Formula & Space group & Case & Method & Result \\
\hline
Mo$_{5}$Ti$_{2}$Ta & Fmmm & - & PBEsol & volume 15.5 Å³/atom \\
Sc$_{2}$Ge$_{2}$Se$_{5}$ & Cm & (010) surface plane, 8.2 Å film & r2SCAN & surface energy 0.31 J/m2 \\
Na2GaBO4 & I-4 & - & PBEsol & mean electronic relative permittivity 3.005; long-wavelength refractive index (mean over directions) 1.733; birefringence (extraordinary less ordinary index) 0.010 \\
ordered Pt$_{5}$In$_{2.5}$Ga$_{0.5}$ & P2/m & - & GAM & formation energy -0.53 eV/atom \\